Calculated properties

## reaction H2O* + O* → 2 OH* on Mo(110) precovered with 10.7 O per nm², simulation cell of 1.12 nm² in the surface plane
optB88-vdW//rev-vdW-DF2 results
remark: the same calculation in rev-vdW-DF2 missed its lab check on clean surfaces' barriers; the layer rearranges into a lower form than its reference; the layer has a lower arrangement that the search missed
E_act vs. separately adsorbed reactants: 0.42 eV

## step from cyclo[CCHCH(O)CHCH]* and O* (initial state) to cyclo[CCCH(O)CHCH]* and OH* (final state) on the Ru(101̄1) facet
rev-vdW-DF2 results
remark: this method missed its lab check; the barrier may be too low, as DFT didn't follow the whole path
E_act vs. separately adsorbed reactants: 1.70 eV

## conversion of adsorbed IrCl(CO)₃ and adsorbed zinc into adsorbed Ir(CO)₃ and adsorbed ZnCl on Ir(111)
rev-vdW-DF2 results
remark: this method missed its lab check; a lower minimum lies just before the saddle; the top lies below the separated reactants or products
E_act vs. separately adsorbed reactants: -0.15 eV

## the reaction TiBr4* + AlCl2* → AlBrCl2* + TiBr3* on Al-terminated γ-TiAl(110)
rev-vdW-DF2 results
remark: this method missed its lab check
E_act vs. separately adsorbed reactants: 0.34 eV

## reaction between surface-bound AlF and H that leaves Al and HF adsorbed on a RuAl(100) surface terminated by aluminum
rev-vdW-DF2 results
remark: this method missed its lab check; a lower path, on which other bonds change too, may exist; a lower minimum lies just before the saddle
E_act vs. separately adsorbed reactants: 2.42 eV

## Al(CH₃)₂Cl* + CuCl* -> Al(CH₃)₂Cl₂* + Cu* on Al-terminated θ-CuAl₂ (001)
r2SCAN+rVV10//rev-vdW-DF2 results
remark: the same calculation in rev-vdW-DF2 missed its lab check; further bonds break past the saddle
E_act vs. separately adsorbed reactants: 0.47 eV

## the reaction cyclo[CCHCH(O)CHCHCH]* + O* → cyclo[CCH(O)CHCCHCH]* + OH* on W(110)
optB88-vdW//rev-vdW-DF2 results
remark: the same calculation in rev-vdW-DF2 missed its lab check
E_act vs. separately adsorbed reactants: 2.09 eV

## step from cyclo[C(C)CHCHCHCH]* and O* (initial state) to cyclo[C(C)CCHCHCH]* and OH* (final state) on the Rh(211) facet
RPBE//rev-vdW-DF2 results
E_act vs. separately adsorbed reactants: 1.65 eV

## step in which adsorbed AlI₂ and adsorbed CoCl₂ react to give adsorbed AlClI₂ and adsorbed CoCl on Al/Co-terminated CoAl(110)
optB88-vdW//rev-vdW-DF2 results
remark: the same calculation in rev-vdW-DF2 missed its lab check; a bond is so stretched that an adsorbate may be little more than its pieces; close to its periodic image, so may depend on the cell's size; only an estimate, as no saddle converged; further bonds break past the saddle; the top lies below the separated reactants or products
E_act vs. separately adsorbed reactants: -0.15 eV

## the reaction TiF4* + Al* → TiF3* + AlF* on Al-terminated Al3Ti(110)
rev-vdW-DF2 results
remark: this method missed its lab check; the saddle is only one stage's, and another may be higher; DFT didn't follow the whole path
E_act vs. separately adsorbed reactants: 0.89 eV

## surface reaction MoO₂(NH)Br(ads) + H(ads) → MoO₂(NH)(ads) + HBr(ads) on Mo/N-terminated β-Mo₂N(001)
r2SCAN+rVV10//rev-vdW-DF2 results
remark: the same calculation in rev-vdW-DF2 missed its lab check; the program warned about an electronic state; only an estimate, as no saddle converged
E_act vs. separately adsorbed reactants: 3.03 eV

## elementary step NH₂* + O* → NH* + OH* on C49-phase TiSi₂(021) with Si termination (axis order a < c < b)
rev-vdW-DF2 results
remark: this method missed its lab check
E_act vs. separately adsorbed reactants: 0.82 eV

## reaction ScCp2* + AlH3Cl* → ScHCp2* + AlH2Cl* on Al/Sc-terminated Al3Sc(111)
optB88-vdW//rev-vdW-DF2 results
remark: the same calculation in rev-vdW-DF2 missed its lab check; only an estimate, as no saddle converged
E_act vs. separately adsorbed reactants: 0.14 eV